Simulation summary

MACE-MPA-0 (machine-learned potential) predicts that Ti substituting for Ta (next to 12 Co, 1 Ta and 3 W) in Ta3WCo8 (P3m1) (1 in 9) has a ΔE_sub of -0.17 eV.

HSE06 predicts that a (0001) film of Ru2Co5 (about 14 Å thick ({111} on the underlying cubic axes), with Cu for the outermost Ru) has a calculated band-gap energy of 0.00 eV.

HSE06 gives tetragonal Al4RhRu3 (P4/mmm, tetragonal) (remark: doubtful) a mean density of states in a window of roughly ±0.4 eV centred on E_F of 0.446 states/eV per atom.

rev-vdW-DF2 gives tetragonal BaO (P4/nmm, tetragonal) a cell volume per atom of 20.1 Å³ per atom.

PBEsol gives the (100) surface of MgCd2S3 (Cmc21) (12.2 Å film) a surface energy per unit area of 0.42 J m-2.

r2SCAN predicts that the (10-10) trigonal ZnMn2O6 surface (P-31m, trigonal) (t_film = 12.4 Å) has an electron work function of 7.46 eV.

MACE-MPA-0 (machine-learned potential) gives the (001) surface of ScPdP (Pnma) (7.4 Å film) a surface energy per unit area of 1.60 J m-2.

PBEsol gives a (0001) film of NbRu3 (about 9 Å thick, with Co for the outermost Ru) (remark: doubtful) a mean density of states in a window of roughly ±0.2 eV centred on E_F of 1.226 states/eV per atom.